First-principles data

We ran DFT (r2SCAN) on the arsenic vacancy with 2 added fluorine atoms near the interface of Al2O3 on Ga-terminated GaAs(001) (1.7 Å beneath interface 1 in GaAs, upper cation-terminated (001) GaAs–Al2O3 interface) (remark: one site in one model; shallow levels aren't counted) and found that its stable charge state at the VBM of GaAs is 1 e and its most stable defect charge when the Fermi energy is at the bottom of the GaAs conduction band is -1 e.
When a Ga vacancy near the interface of HfO2 on GaAs(110) (5.0 Å into the GaAs from interface 2, the lower (110) face of GaAs against HfO2, at a site bonded to 4 As) is calculated with TASK (remark: one site in one model; shallow levels aren't counted; the defect moves or rebonds away from this site; a broken-symmetry spin state), the stable charge state at the VBM of GaAs is 1 e and the most stable defect charge when the Fermi energy is at the bottom of the GaAs conduction band is -3 e.